Simulation summary

- LaZnSi [P-6m2]: r2SCAN volume 22.6 Å³/atom
- orthorhombic intermetallic Pd13Be11Zn2 [Cmmm]: PBEsol formation energy -0.60 eV/atom
- MoO3 [P21/c], (102) surface: r²SCAN+U+rVV10 surface energy 0.48 J/m2
- Ni4MnRe4As2TeO28 [P312]: r²SCAN+U+rVV10 computed band gap 2.38 eV
- K2Gd2Y2O3NI5 [C2/m]: HSEsol volume 26.2 Å³/atom
- monoclinic chromium diarsenide [C2/m], no spin: r2SCAN density 7.40 g/cm³, cohesive energy 3.09 eV/atom, states at Fermi level 0.337 per eV per atom
- D022 TaNi3 [I4/mmm]: r2SCAN formation energy -0.34 eV/atom
- tetragonal barium hafnium niobium oxide (Ba2HfNb4O9) [P4/mmm]: r2SCAN shear modulus 116 GPa, Young's modulus 290 GPa
- monoclinic mercury zinc beryllium sulfide (HgZn2Be2S5) [P2/c]: r²SCAN+rVV10 volume 18.4 Å³/atom
- monoclinic neodymium orthotantalate [P21/c]: HSE06 (remark: 4f levels left out) computed least direct gap 5.38 eV, computed band gap with spin-orbit coupling 5.19 eV
- trigonal CrSb2O6 [P-3]: r²SCAN+U largest atomic moment 2.37 μB, magnetisation 0.00 T, lead of parallel spins over the best other order -4 meV per magnetic atom
- orthorhombic Li3Ni2SbO6 [Fddd]: r²SCAN+U shear modulus 77 GPa, Young's modulus 192 GPa